First-principles data

Formula, Symmetry, Method, Effective mass of electrons [m0]
trigonal KInO2, P-3m1, mBJ, 0.44
trigonal MgZn2SeTe2, P3m1, revTPSS, 0.12
orthorhombic Rb2Ag2TiSe4, C222, rMS-RPBEl, 1.08
orthorhombic CdZn2Se2Te, Cmc21, DFT (r2SCAN), 0.11
tetragonal YNbO4, I41/amd, DFT-PBEsol, 0.99
tetragonal ordered Mg0.25Cd0.25Zn0.5O, P-42m, DFT-PBEsol, 0.16
rhombohedral Sn3AsO4F3, R3, hybrid DFT (HSE06), 1.00
rhombohedral ordered In0.125Ga0.375Al0.5Sb, R3m, DFT (r2SCAN), 0.06